formula  symmetry  functional  remark  result
Ag3NbTe4  P-43m  r²SCAN+rVV10 and r²SCAN  signs depend on the cell's orientation  piezoelectric stress coefficient (e14) -0.11 C/m²
S4I2O15  #1  r²SCAN+rVV10 and r²SCAN  signs depend on the cell's orientation  piezoelectric stress coefficient (e31) 0.00 C/m²; piezoelectric stress coefficient (e32) 0.18 C/m²; piezoelectric stress coefficient (e33) 0.00 C/m²; piezoelectric stress coefficient (e34) -0.03 C/m²; piezoelectric stress coefficient (e35) 0.00 C/m²; piezoelectric stress coefficient (e36) -0.11 C/m²
MgCd2Se3  Imm2  r²SCAN+rVV10 and r²SCAN  signs depend on the cell's orientation  piezoelectric stress coefficient (e15) -0.22 C/m²; piezoelectric stress coefficient (e24) 0.23 C/m²; piezoelectric stress coefficient (e31) -0.24 C/m²; piezoelectric stress coefficient (e32) 0.23 C/m²; piezoelectric stress coefficient (e33) 0.01 C/m²
TlNaF4  #152  r2SCAN  signs depend on the cell's orientation  piezoelectric stress coefficient (e11) -0.03 C/m²; piezoelectric stress coefficient (e14) 0.00 C/m²
Zn2Sn2SbP3  C2  r²SCAN+rVV10 and r²SCAN  signs depend on the cell's orientation  piezoelectric stress coefficient (e14) 0.01 C/m²; piezoelectric stress coefficient (e16) -0.03 C/m²; piezoelectric stress coefficient (e21) -0.06 C/m²; piezoelectric stress coefficient (e22) 0.00 C/m²; piezoelectric stress coefficient (e23) 0.00 C/m²; piezoelectric stress coefficient (e25) 0.04 C/m²
sillenite TiBi12O20  -  r2SCAN  signs depend on the cell's orientation  piezoelectric stress coefficient (e14) 1.25 C/m²
Ba3Fe2TiO9  P63mc  r²SCAN+U and HSE06  signs depend on the cell's orientation  piezoelectric stress coefficient (e15) -0.05 C/m²; piezoelectric stress coefficient (e31) -0.50 C/m²; piezoelectric stress coefficient (e33) -1.82 C/m²
TiSc2FeO6  #1  r²SCAN+U and HSE06  signs depend on the cell's orientation  piezoelectric stress coefficient (e11) -0.12 C/m²; piezoelectric stress coefficient (e12) 0.15 C/m²; piezoelectric stress coefficient (e13) -0.07 C/m²; piezoelectric stress coefficient (e14) 0.50 C/m²; piezoelectric stress coefficient (e15) -0.35 C/m²; piezoelectric stress coefficient (e16) 0.14 C/m²
HfCr2Sr3O9  #5  r²SCAN+U and HSE06  signs depend on the cell's orientation  piezoelectric stress coefficient (e34) -0.19 C/m²; piezoelectric stress coefficient (e36) 0.27 C/m²
IOF3  P212121  r²SCAN+rVV10 and r²SCAN  signs depend on the cell's orientation  piezoelectric stress coefficient (e14) -0.31 C/m²; piezoelectric stress coefficient (e25) -0.16 C/m²; piezoelectric stress coefficient (e36) -0.12 C/m²
SrGeSe2  Pmc21  r²SCAN+rVV10 and r²SCAN  signs depend on the cell's orientation  piezoelectric stress coefficient (e15) -0.41 C/m²; piezoelectric stress coefficient (e24) -0.16 C/m²; piezoelectric stress coefficient (e31) -0.21 C/m²; piezoelectric stress coefficient (e32) -0.20 C/m²; piezoelectric stress coefficient (e33) -0.20 C/m²
GaZn2AgSe4  #121  r2SCAN  signs depend on the cell's orientation  piezoelectric stress coefficient (e14) -0.06 C/m²; piezoelectric stress coefficient (e36) 0.02 C/m²
NbBa3O6  #1  r²SCAN and HSE06  signs depend on the cell's orientation  piezoelectric stress coefficient (e11) 0.81 C/m²; piezoelectric stress coefficient (e12) 0.40 C/m²; piezoelectric stress coefficient (e13) -0.13 C/m²; piezoelectric stress coefficient (e14) 0.18 C/m²; piezoelectric stress coefficient (e15) 0.23 C/m²; piezoelectric stress coefficient (e16) 0.43 C/m²
Zr4YO9  #1  r²SCAN and PBEsol+U  signs depend on the cell's orientation  piezoelectric stress coefficient (e21) -0.12 C/m²; piezoelectric stress coefficient (e22) 0.42 C/m²; piezoelectric stress coefficient (e23) -0.30 C/m²; piezoelectric stress coefficient (e24) 0.06 C/m²; piezoelectric stress coefficient (e25) -0.36 C/m²; piezoelectric stress coefficient (e26) 0.74 C/m²
Nb3InO9  #4  r2SCAN  signs depend on the cell's orientation  piezoelectric stress coefficient (e14) 0.30 C/m²; piezoelectric stress coefficient (e16) -0.08 C/m²; piezoelectric stress coefficient (e21) 1.68 C/m²; piezoelectric stress coefficient (e22) 4.41 C/m²; piezoelectric stress coefficient (e23) 0.39 C/m²; piezoelectric stress coefficient (e25) 0.08 C/m²
TaGa3Sr3Si2O14  #150  r2SCAN  signs depend on the cell's orientation  piezoelectric stress coefficient (e11) -0.39 C/m²; piezoelectric stress coefficient (e14) -0.07 C/m²
TiHfS6  #6  r²SCAN+rVV10 and r²SCAN  signs depend on the cell's orientation  piezoelectric stress coefficient (e11) 0.02 C/m²; piezoelectric stress coefficient (e12) 0.00 C/m²; piezoelectric stress coefficient (e13) 0.01 C/m²; piezoelectric stress coefficient (e15) 0.00 C/m²; piezoelectric stress coefficient (e24) 0.05 C/m²; piezoelectric stress coefficient (e26) 0.01 C/m²
Sn4CaSr3O12  #6  r2SCAN  signs depend on the cell's orientation  piezoelectric stress coefficient (e11) -0.15 C/m²; piezoelectric stress coefficient (e12) 0.16 C/m²; piezoelectric stress coefficient (e13) -0.03 C/m²; piezoelectric stress coefficient (e15) -0.09 C/m²; piezoelectric stress coefficient (e24) -0.14 C/m²; piezoelectric stress coefficient (e26) -0.11 C/m²
GaNiEr3S7  #173  r²SCAN and HSE06  signs depend on the cell's orientation  piezoelectric stress coefficient (e14) 0.03 C/m²; piezoelectric stress coefficient (e15) 0.15 C/m²; piezoelectric stress coefficient (e31) -0.06 C/m²; piezoelectric stress coefficient (e33) -0.85 C/m²
Zn3CoFe8O16  P-4m2  r²SCAN+U and HSE06  signs depend on the cell's orientation  piezoelectric stress coefficient (e15) 0.01 C/m²; piezoelectric stress coefficient (e31) 0.02 C/m²
CsSb  #19  r²SCAN+rVV10 and r²SCAN  signs depend on the cell's orientation  piezoelectric stress coefficient (e14) 0.05 C/m²; piezoelectric stress coefficient (e25) 0.17 C/m²; piezoelectric stress coefficient (e36) -0.01 C/m²
Ni2ZnAsO6  #1  r²SCAN+U and HSE06  signs depend on the cell's orientation  piezoelectric stress coefficient (e31) -0.77 C/m²; piezoelectric stress coefficient (e32) -0.76 C/m²; piezoelectric stress coefficient (e33) -0.41 C/m²; piezoelectric stress coefficient (e34) -0.21 C/m²; piezoelectric stress coefficient (e35) -0.03 C/m²; piezoelectric stress coefficient (e36) 0.00 C/m²
Mg2Ge2As3P  C2  r2SCAN  signs depend on the cell's orientation  piezoelectric stress coefficient (e34) 0.05 C/m²; piezoelectric stress coefficient (e36) 0.03 C/m²
C5H11KO8S  #4  r²SCAN+rVV10 and r²SCAN  signs depend on the cell's orientation  piezoelectric stress coefficient (e34) -0.18 C/m²; piezoelectric stress coefficient (e36) 0.05 C/m²
Hg3Te2Cl2  #199  r²SCAN+rVV10 and r²SCAN  signs depend on the cell's orientation  piezoelectric stress coefficient (e14) -0.33 C/m²
BaS3O9  #4  r2SCAN  signs depend on the cell's orientation  piezoelectric stress coefficient (e14) 0.00 C/m²; piezoelectric stress coefficient (e16) -0.03 C/m²; piezoelectric stress coefficient (e21) 0.11 C/m²; piezoelectric stress coefficient (e22) 0.05 C/m²; piezoelectric stress coefficient (e23) 0.08 C/m²; piezoelectric stress coefficient (e25) -0.04 C/m²
matteuccite (NaHSO4·H2O)  -  r2SCAN  signs depend on the cell's orientation  piezoelectric stress coefficient (e11) -0.10 C/m²; piezoelectric stress coefficient (e12) -0.07 C/m²; piezoelectric stress coefficient (e13) -0.14 C/m²; piezoelectric stress coefficient (e15) 0.04 C/m²; piezoelectric stress coefficient (e24) 0.04 C/m²; piezoelectric stress coefficient (e26) 0.03 C/m²
Na2Ca3Ta2O9  R32  r2SCAN  signs depend on the cell's orientation  piezoelectric stress coefficient (e11) 0.28 C/m²; piezoelectric stress coefficient (e14) -0.21 C/m²
monoclinic Mo2BaTeO9  -  r2SCAN  signs depend on the cell's orientation  piezoelectric stress coefficient (e34) 0.20 C/m²; piezoelectric stress coefficient (e36) 0.36 C/m²